crystal; space group; method; remark; result
Ti6Ni5Rh; C2/m; r2SCAN meta-GGA; -; magnetic moment per atom 0.17 μB per atom
yttrium rhodium germanide Y3Rh2Ge7; No. 65; r2SCAN meta-GGA; -; volume 19.3 A^3/atom
ordered CsBr0.4Cl0.6; No. 12; r2SCAN+rVV10 shifted to the HSE06 gap; -; "static refractive index n(0) 1.60; high-frequency relative permittivity 2.56; refractive index n (λ = 589 nm) 1.62; birefringence Δn at long wavelengths 0.011; refractive-index anisotropy at 589 nm 0.012; Abbe number 42"
strontium beryllium thorium nitride SrBeTh2N4; No. 63; r2SCAN meta-GGA; -; calculated Eg^dir (with SOC) 1.57 eV
V-Rh compound VRh5; No. 65; r2SCAN meta-GGA; -; compression modulus 276 GPa
francium silver arsenide Fr3Ag3As2; No. 166; r2SCAN+rVV10; -; "4d orbital population per Ag atom (occupied states) 9.9; occupied Ag 4d band center relative to the valence band maximum -3.76 eV; 4s orbital population per As atom (occupied states) 1.8; occupied As 4s band center relative to the valence band maximum -9.69 eV; 4p orbital population per As atom (occupied states) 4.4; occupied As 4p band center relative to the valence band maximum -1.19 eV"
sodium lanthanum ruthenium oxide NaLaRu2O8; No. 1; HSE06 hybrid DFT; -; calculated smallest direct gap 2.46 eV
Rb3Pb2USe6; C2/m; r2SCAN+rVV10; -; formation energy from the elements -1.26 eV per atom
Th-Cd compound ThCd3; No. 194; r2SCAN meta-GGA; metallic, and in good metals electrons carry most of the heat; "bulk modulus divided by modulus of rigidity 3.61; P-wave velocity VP 3.25 km/s; S-wave velocity VS 1.46 km/s; Debye sound velocity vD 1.65 km/s; Debye characteristic temperature 168 K; theoretical minimum κL 0.40 W/m·K"
calcium copper silver antimonide Ca2Cu3AgSb4; No. 115; r2SCAN meta-GGA; -; ρλ figure of merit along the worst transport axis 87.0 ×10⁻¹⁶ Ω m²
lithium copper bromide Li2CuBr3; No. 44; r2SCAN meta-GGA; -; formation energy from the elements -1.26 eV per atom
Li2V(AsO4)(CO3); No. 11; r2SCAN meta-GGA; -; "4p orbital population per As atom (occupied states) 1.2; occupied As 4p band center relative to the valence band maximum -7.12 eV; 2p orbital population per O atom (occupied states) 4.9; occupied O 2p band center relative to the valence band maximum -4.95 eV"
TlAlP2O7; No. 14; r2SCAN meta-GGA; -; "average partial charge on thallium by Bader partitioning 0.85 e; average partial charge on aluminum by Bader partitioning 2.63 e; average partial charge on phosphorus by Bader partitioning 3.90 e; average partial charge on oxygen by Bader partitioning -1.61 e"
YCoC; P4/mmm; r2SCAN meta-GGA; -; "average volume of yttrium atoms by Bader partitioning 14.5 Å3; average volume of cobalt atoms by Bader partitioning 17.7 Å3; average volume of carbon atoms by Bader partitioning 13.8 Å3"
C10H8Br2CdCl2N2; No. 14; r2SCAN+rVV10; -; electron effective mass m* 6.20 m_e
thallium manganese zirconium telluride TlMnZrTe3; No. 63; r2SCAN+rVV10; -; density of states at the Fermi level 0.35 per eV per atom